First-principles data

Calculations on orthorhombic OsSiS (space group Pmn2$_{1}$) with r2SCAN+rVV10 yield a density of 9.12 g/cm³, an energy above competing phases of 82 meV/atom and a cohesive energy of 5.92 eV/atom.